First-principles data

crystal	system	functional	remark	initial-state Ti 2p core-level shift (CLS) in binding energy vs. pristine bulk, mean over 2 atoms 3.0 Å from the defect centre [eV]	initial-state Ti 2p core-level shift (CLS) in binding energy vs. pristine bulk, mean over 2 atoms 3.6 Å from the defect centre [eV]
rutile titanium dioxide	Pt atom occupying a Ti lattice site, q = 0	DFT (r2SCAN)	such values missed their lab check, which had only other elements	-0.05	-0.07